DFT results

MgAu8Sn2 (Immm)
functional: DFT (r2SCAN)
average interband dielectric loss factor ε″ over the 800–2500 nm band: 66

monoclinic Zn3Ta2O8 (#15)
functional: DFT (r2SCAN)
energy offset between the first and second valence bands: 0.00 eV

orthorhombic Cs2CuMoS4 (#70)
functional: hybrid DFT (HSE06)
largest absolute integrated magnetization in any Mo atomic sphere: 0.58 Bohr magnetons

Cu6GaO8Br (Fm-3m)
functional: hybrid DFT (HSE06)
computed band-gap energy: 0.6 eV

trigonal CsPuVI6 (#149)
functional: r2SCAN+U
number of 5p electrons per cesium atom in filled states: 6.0
occupied Cs 5p band center relative to the valence band maximum: -8.15 eV
number of 6d electrons per plutonium atom in filled states: 2.0
number of 5f electrons per plutonium atom in filled states: 5.3
occupied Pu 5f band center relative to the valence band maximum: -1.12 eV
number of 3d electrons per vanadium atom in filled states: 3.7

hexagonal Rb2LaF6 (#189)
functional: DFT (r2SCAN)
orbital-resolved DOS at E_F for La 5d (eV⁻¹ per La atom): 0.004
orbital-resolved DOS at E_F for La 4f (eV⁻¹ per La atom): 0.004
orbital-resolved DOS at E_F for F 2p (eV⁻¹ per F atom): 1.52

PbAtBr2 (C2/m)
functional: r2SCAN+rVV10
density of states effective mass for electrons: 5.2 mₑ
effective density of states at the conduction band edge at 300 K: 3e+20 cm^-3
energy distance from the lowest conduction band to the next: 1.13 eV
hole effective mass m_p*: 1.5 mₑ
m_dh*: 4.7 mₑ
valence-band effective DOS at 300 K: 2.5e+20 cm^-3

TaPtCu (Imm2)
functional: DFT (r2SCAN)
optical reflectivity R at 450 nm: 48 %
optical reflectivity R at 550 nm: 47 %
optical reflectivity R at 633 nm: 52 %
optical reflectivity R at 650 nm: 53 %

trigonal MgGeWO6 (#163)
functional: DFT (r2SCAN)
mean atomic volume: 11 Å³/atom

trigonal BaFeAtO6 (#149)
functional: r2SCAN+U
effective hole mass parallel to the ab plane: 8.5 mₑ
hole eff. mass (c direction): 18 mₑ

tetragonal MgPd4Ag3 (#139)
functional: DFT (r2SCAN)
Re(ε) at 633 nm: -6.2
ε″(633 nm): 17

AST-type silica (#225)
functional: DFT (r2SCAN)
number of 3p electrons per silicon atom in filled states: 0.9
occupied Si 3p band center relative to the valence band maximum: -4.70 eV
number of 2p electrons per oxygen atom in filled states: 5.2
occupied O 2p band center relative to the valence band maximum: -2.83 eV

YCoAg (Cmcm)
functional: DFT (r2SCAN)
N(E_F): 0.60 per eV per atom

tetragonal HfZrGe (#139)
functional: DFT (r2SCAN)
number of 4p electrons per germanium atom in filled states: 3.1
occupied Ge 4p band center relative to the Fermi level: -2.79 eV

tetragonal CrPd12Zn3 (#123)
functional: DFT (r2SCAN)
average partial charge on chromium by Bader partitioning: 1.04 e
average partial charge on palladium by Bader partitioning: -0.23 e
average partial charge on zinc by Bader partitioning: 0.57 e

monoclinic Ag2ZrF7 (#15)
functional: DFT (r2SCAN)
saturation magnetisation μ_0M_s: 0.097 T